DFT results

## dimerized Si(100)-(2×1) surface saturated with one H atom per dimer atom, reaction Hf(NEtMe)4 → Hf(NEtMe)3* + NEtMe* (opening one of the surface's Si-Si bonds; Hf(NEtMe)4 = tetrakis(ethylmethylamido)hafnium), 1.18 nm² supercell, gas pressure 10 Pa
transition-state theory on r2SCAN+rVV10 results
remark: this method missed its lab check on sticking probabilities; crowded by its periodic images; with estimated vibrations
lg(A/s⁻¹) for the forward reaction of the adsorbed reactant, T = 250 °C: 12.8
log10 of the rate constant from the adsorbed state in s⁻¹ at 250 °C: 0.1

## amorphous Si3N4 surface with 4.3 NH2 nm⁻² and 4.3 NH nm⁻², reaction C5HF6O2* + H2 → Hhfac + H* at a full inhibitor layer of hexafluoroacetylacetone (enol) (bound by Hhfac + NH2* → C5HO2F6* + NH3; 1.7 per nm²), surface cell area 1.16 nm²
r2SCAN+rVV10 results
remark: this method missed its lab check on layers' densities and losses; its edge-sharing tetrahedra may be unusually reactive; one patch of a glass that a learned potential made; the slab has a lower form
transition-state energy relative to the adsorbed state: 1.97 eV
apparent barrier (transition state vs. separated reactants): 1.91 eV
reaction energy from the separated reactants to the adsorbed products: 0.53 eV
reaction energy from the separated reactants to the separated products: 1.24 eV
gaseous product desorption energy: 0.71 eV

## an isolated pair of neutral Cs and Pb atoms, lowest electronic state found, relative to the separate atoms
scalar-relativistic CCSD(T) results
remark: not checked against measurements; lacks spin-orbit coupling, which matters here
interaction potential at an internuclear distance of 2 Å: 10.67 eV
interaction potential at an internuclear distance of 2.2 Å: 5.279 eV
interaction potential at an internuclear distance of 2.4 Å: 2.460 eV
interaction potential at an internuclear distance of 2.6 Å: 1.007 eV
interaction potential at an internuclear distance of 2.8 Å: -0.159 eV
interaction potential at an internuclear distance of 3 Å: -0.817 eV

## amorphous Al2O3 surface bearing 7.2 OH groups per nm², reaction OH* + EtOH → OEt* + H2O (EtOH = ethanol), 1.11 nm² supercell, gas pressure 10 Pa
transition-state theory on HSE06-D3(BJ)//r2SCAN+rVV10 results
remark: r2SCAN+rVV10 missed its lab check on sticking probabilities; one patch of a glass that a learned potential made; the slab has a lower form
log10 of net reaction events per site per second at 150 °C, disregarding competing reactions: 1.6
log10 of net reaction events per site per second at 250 °C, disregarding competing reactions: 1.3
log10 of net reaction events per site per second at 350 °C, disregarding competing reactions: 1.1
log10 of net reaction events per site per second at 450 °C, disregarding competing reactions: 0.9

## threefold-coordinated Si atom with one dangling bond and three N neighbours, near the interface between Si3N4 and the polar faces of GaN, 5.1 Å into the amorphous Si3N4 from interface 2, the N face, (000-1), of GaN against Si3N4, total charge 0, reaction: Si• + HF → Si-F + H
r2SCAN results
remark: one path at one site in one model; the start was held apart, and is no minimum; a higher saddle may be missing; more than one step, with one saddle converged; the path dips below its start; only H's modes are counted; not checked against measurements
ΔE_ZPE‡ (forward, H): -0.159 eV
ΔZPE of the forward barrier for D: -0.112 eV
ΔE_ZPE,rev (H): 0.004 eV
ΔZPE of the reverse barrier with deuterium: 0.003 eV
reaction-energy shift from zero-point motion for ¹H: -0.163 eV
ZPE correction to the reaction energy (D): -0.115 eV

## monoclinic HfO2, C–F complex (C_{O}–F_{O}), charge 0, spin 1/2, on the O site with 4 Hf at a mean 2.20 Å and the O site with 3 Hf at a mean 2.08 Å, about C1 symmetry, nucleus: O with 4 Hf at 2.13 to 2.27 Å, 2.75 Å from the atom with the most spin
DD-PBE0 on HSE06 geometries results
remark: this charge is never the stable one; the sign means little, as η is near 1
electric quadrupole interaction constant eQV_zz/h of O-17: -0.65 MHz

## Ru(EtCp)2 adsorbed on Ru(0001) precovered with 5.0 H per nm², 1.59 nm² cell
rev-vdW-DF2 results
remark: the search may have missed a lower arrangement of the layer
minimum bond length from adsorbed-species carbon to surface ruthenium: 2.32 Å
minimum bond length from adsorbed-species hydrogen to surface ruthenium: 1.94 Å
r_max(C–C), adsorbate-internal bonds: 1.53 Å
length of the longest Ru-C bond within the adsorbed species: 2.22 Å
C-H bond length of the adsorbed species: 1.15 Å

## BPSG (Si28B6P4O75 model, Si:B:P = 14:3:2), reaction P-O + H2 → P-H + H-O of one molecule with one P-O bond, for one 1.58 Å P–O bond chosen for a low-energy transition state, attacked P bonded to 4 O, leaving O bonded to 1 P and 1 Si with a bond angle of 122°
PBE0-D3(BJ) on r2SCAN+rVV10 geometries results
remark: the same calculation in r2SCAN+rVV10 missed its lab check on reaction energies; the glass is a bond-switching model; includes a settling of the glass itself
net reaction energy E_rxn (reference: molecule in vacuum and empty glass matrix, negative values favorable): -0.11 eV

## bare W(110), C atom (bonded to 3 H and O) of intact adsorbed SiMe3(OMe), coverage 0.88 per nm²
r2SCAN+rVV10 results
shortest C–H bond length: 1.09 Å
longest C–H bond length: 1.11 Å
length of the C–O bond: 1.44 Å
height relative to the topmost heavy atom of the surface before adsorption: 2.9 Å

## gas-phase reaction HfCp2Cl2 + Si(O)(OSiH3)2 → Hf(OSi(OSiH3)2(cyclo[CHCHCHCHCH]))CpCl2, second reactant: a molecular model of a silanone, which is an Si=O; surface modeled: silica
ωB97X-D3(BJ) results
Hf–C distance in the product (broken bond): 4.00 Å
BO_Mayer(Hf–C) of the broken bond in the product: 0.03
r(Hf–O) for the bond formed in the product: 1.93 Å
Mayer bond order (MBO) of the newly formed Hf–O bond in the product: 0.99
r(Si–C) for the bond formed in the product: 1.87 Å
Mayer bond order (MBO) of the newly formed Si–C bond in the product: 0.98

## a single Ru adatom on one layer of pseudomorphic Ta on Mo(110)
RPBE results
remark: not checked against measurements; the added element's arrangement is assumed
hopping diffusion barrier E_hop along the lowest-barrier direction: 0.682 eV

## RhAl [Pm-3m], C trapped at a vacancy of Al, C next to 1 Al and 4 Rh, including the vacancy's formation, C taken from CH4 with release of H2, removed Al referred to the pure element
r2SCAN results
remark: not checked against measurements
heat of solution without zero-point correction: 7.36 eV
dissolution energy including zero-point vibrational energy: 6.78 eV

## COOH adsorbed on Rh(111) precovered with 3.0 CH2CHCH2 per nm², 1.01 nm² cell
rev-vdW-DF2 results
q_ads (Bader): -0.34 e
adsorption-induced work function change: 0.31 eV
highest harmonic vibrational frequency of the adsorbate: 3512 cm⁻¹

## interstitial H2O (molecular or as 2 OH) in a-In-Ga-Zn-O with In:Ga:Zn = 1:2:1, at a site beside a void where it rests at charge 0 as two hydroxyls, with O bonded to Ga at 1.88 Å, In at 2.18 Å, and O bonded to Ga at 1.90 Å, In at 2.33 Å, Fermi level at the conduction band minimum, against water vapour
r2SCAN results
remark: a learned potential made the glass; not checked against measurements, and a related check on crystals missed; without dispersion; one site in one model
formation energy in charge state 0: -1.27 eV

## Si44O66 model of amorphous SiOₓ with x = 1.5, reaction Si-O + HF → Si-F + H-O of one molecule with one Si-O bond, final state, one representative site with initial d(Si–O) = 1.64 Å and ∠Si–O–Si = 124°, attacked Si neighbors 4 O, leaving O neighbors 2 Si
r2SCAN+rVV10 results
remark: the glass is a bond-switching model
Si(attacked)–O(leaving) distance: 3.99 Å
distance of the molecule's fluorine atom from the attacked silicon atom: 1.61 Å
distance between the F of the molecule and the transferred H: 2.03 Å
internuclear distance r from the migrating H to the leaving-group O: 0.96 Å

## MgO, Hf at the Mg position, N_defect = 1e20 cm^-3, charge state +2, free-carrier scattering omitted
r2SCAN + T-matrix and Boltzmann transport results
remark: this method missed its lab check on dopants that give free carriers; the defect's scattering is probably a little low
thermal conductivity (lattice part, 200 K): 48.0 W/m-K
thermal conductivity (lattice part, 400 K): 28.2 W/m-K
thermal conductivity (lattice part, 600 K): 19.3 W/m-K

## amorphous In-Ga-Zn-O (In:Ga:Zn = 1:3:6), O atom (bonded to 3 Ga and 1 Zn at 1.87 to 2.03 Å), undefected host, quenched structure no. 2
LAK on r2SCAN geometries results
remark: such values missed their lab check; a learned potential made the glass
¹⁷O quadrupolar coupling constant C_Q: -1.98 MHz

## amorphous In-Ga-Zn-O (In:Ga:Zn = 5:1:3), In atom (with a share of the trapped electrons; neighbours O at 2.10, 2.37 and 2.41 Å; nearest metal In at 3.01 Å; 1.69 Å from the defect) at an O vacancy (charge 0; the missing O was bonded to 3 In and 1 Zn; nearest metals In at 1.7 Å, In at 1.9 Å, Zn at 2.2 Å, In at 2.7 Å and In at 3.5 Å)
HSE06 on r2SCAN geometries results
remark: such values missed their lab check, which had only other elements; a learned potential made the glass
¹¹⁵In quadrupole coupling C_Q (eQV_zz/h): -397 MHz
EFG asymmetry parameter η: 0.40

## adsorbed gold cluster of 5 atoms on clean TiC(100), before reaction with the surface
RPBE results
remark: the same calculation in r2SCAN+rVV10 missed its lab check
energy of the heaped or upright form less the flat-lying form: -1.03 eV

## hydroxylated m-ZrO2(-111) with 4.5 × 10¹⁴ bridging OH/cm², reaction O-H* + HfCl4 → O-HfCl3* + HCl at a full inhibitor layer of butanal (bound by butanal + H* → C4H9O*; 3.0 per nm²), less one molecule per cell,, 1.33 nm² supercell, gas pressure 10 Pa
transition-state theory on r2SCAN+rVV10 results
remark: not checked against measurements; from a constrained structure, not a true saddle; the true top may be higher; with estimated vibrations
log10 of net reaction events per site per second at 150 °C, disregarding competing reactions: 0.4
log10 of net reaction events per site per second at 250 °C, disregarding competing reactions: 3.3
log10 of net reaction events per site per second at 350 °C, disregarding competing reactions: 4.0

## zinc blende SiGe, Se at the Si position, an ordered alloy, charge +2, atom: Se with 4 Ge at 2.58 to 2.59 Å, part of the defect
r2SCAN ΔSCF results
remark: such values missed their lab check, which had only other elements; one k-point can split like atoms by about 0.3 eV; less sure, as charge may have moved towards the hole
Se 3d core-level binding energy shift relative to substitutional Se on the Si site in charge state 0: 1.24 eV
final-state component of the Se 3d CLS (vs. Se_Si with q = 0): 0.02 eV

## oxygen-deficient Y-doped rutile TiO2 (2 Ti-site Y and 1 O vacancy in 8 f.u.), coherent (101) epitaxy on RuO2, most stable of the configurations tested, P1, ideal rutile setting, single-domain state at 0 K, strain held fixed
LDA results
remark: the same calculation in r2SCAN+rVV10 missed its lab check; the rutile cell is partly reconstructed; the cell is polar, so this may be a frozen ferroelectric's response; undoped rutile TiO2 comes out much too soft
large-signal ε_r (E ⊥ film plane, ±1 MV/cm): 44.1
through-thickness polarization induced by a 1 MV/cm field (polarity with the weaker response): 3.78 μC/cm2
capacitive energy density at 1 MV/cm (E ⊥ film plane, stiffer bias direction): 1.88 J/cm³

## gas-phase ion-pair formation e⁻ + ZrCp(OH)2 → Zr(OH)2⁺ + Cp⁻ + e⁻
ωB97M-V//ωB97X-D3(BJ) results
remark: not checked against measurements
thermochemical onset at 0 K: 8.93 eV

## Ni2Zn3Ge [Fd-3m], r2SCAN structure
r2SCAN + Boltzmann transport with a constant mean free path results
remark: this method missed its lab check
ordinary Hall effect (OHE) coefficient at 295 K (weak field, negative for electrons): 2.29 ×10⁻¹⁰ m³/C

## amorphous InGaZnO4 cooled from the melt at 3 K/ps, O atom (bonded to 1 In, 1 Ga and 2 Zn; 3.85 Å from the defect) at interstitial H (charge -1; as H on metal; nearest metals Zn at 1.6 Å, Ga at 2.0 Å, Zn at 2.2 Å, Zn at 2.8 Å and Ga at 2.9 Å)
r2SCAN results
remark: such values missed their lab check; a learned potential made the glass; usually not the lowest form at this charge
¹⁷O quadrupolar coupling constant C_Q: -2.48 MHz
EFG asymmetry parameter η: 0.51

## thermal AB-cycle ALD of CoSi2 (A = CoCl2, B = SiH3Cl) on Si-terminated CoSi2(111), doses: 10 Pa for 2 s then 100 Pa for 10 s, with 5 s purges
a mean-field microkinetic model on r2SCAN+rVV10//rev-vdW-DF2 (worse than guessing on published processes) results
remark: this model missed its lab check; growth from the precursor alone may be false; some by-products' volatility is assumed; saturation is unsure, as dense layers rebuild the surface; a dose's limit may be the assumed depth at some temperatures
lower limit of the ALD temperature window (scanned from 50 to 400 °C): 300 °C
upper temperature limit of the ALD window (scanned from 50 to 400 °C): 400 °C

## interstitial O in amorphous In-Ga-Zn oxide (In:Ga:Zn = 2:3:1), at a site where it rests at charge 0 as a peroxide ion, with O bonded to Ga at 1.94 Å, In at 2.25 Å, Ga at 2.29 Å, and O bonded to In at 2.21 Å, In at 2.35 Å, Fermi level at the conduction band minimum, against ½O2
HISS results
remark: a learned potential made the glass; not checked against measurements, and a related check on crystals missed; one site in one model
formation energy in charge state 0: 1.16 eV
formation energy in charge state -2: -1.67 eV

## hydroxylated α-cristobalite SiO2(101) surface with a single-silanol density of 4.9 OH/nm², etch step (*NH)(*O)2SiF + H2O(g) → (*O)2SiF(OH) + *NH2 (H2O breaking the Si-N back bond; NH in place of one of the site's O neighbours), 1.63 nm² supercell
r2SCAN+rVV10 results
ΔZPE of adsorption before reaction: 0.11 eV

## gas-phase electron-impact dissociative ionization IrO2(OH) + e⁻ → O⁺ + IrO(OH) + 2e⁻
PBE0-D3(BJ)//ωB97X-D3(BJ) results
remark: not checked against measurements
thermochemical onset at 0 K: 18.33 eV

## ZnO:Ta (P6_3mc, N_Ta = 8.8×10²⁰ cm⁻³, substitutional on 2.08% of the Zn sublattice), periodic doping, neutral charge state, lattice vectors held at pristine r2SCAN values, 3m symmetry at the dopant, SOC off
TASK on r2SCAN geometries results
remark: the same calculation in HSE06 missed its lab check
conductivity effective mass along c (pristine host, rigid-band model, same electron density): 0.420 m₀
conductivity effective mass perpendicular to c (pristine host, rigid-band model, same electron density): 0.439 m₀

## gas-phase reaction Hf(N(CH3)2)3Cp + SiH3OH → Hf(N(CH3)2)2(OSiH3)Cp + HN(CH3)2, second reactant: a molecular model of a lone silanol, in its smallest model; surface modeled: silica
transition-state theory with Eckart tunneling on PW6B95-D3(BJ)//ωB97X-D3(BJ) results
remark: not checked against measurements; overstated, as the saddle lies below the reactants
log₁₀ of the rate coefficient in cm³ molecule⁻¹ s⁻¹ at 100 °C in the high-pressure limit: -12.9
log₁₀ of the rate coefficient in cm³ molecule⁻¹ s⁻¹ at 200 °C in the high-pressure limit: -13.6
log₁₀ of the rate coefficient in cm³ molecule⁻¹ s⁻¹ at 300 °C in the high-pressure limit: -14.0
log₁₀ of the rate coefficient in cm³ molecule⁻¹ s⁻¹ at 400 °C in the high-pressure limit: -14.2

## RhCl(PF3)2 + Zn(C2H5)2 → Rh(C2H5)(PF3)2 + Zn(C2H5)Cl (gas-phase ligand exchange)
PW6B95-D3(BJ)//ωB97X-D3(BJ) results
remark: not checked against measurements
enthalpy barrier at 298 K with respect to the free reactants on the singlet potential energy surface: -71.0 kJ/mol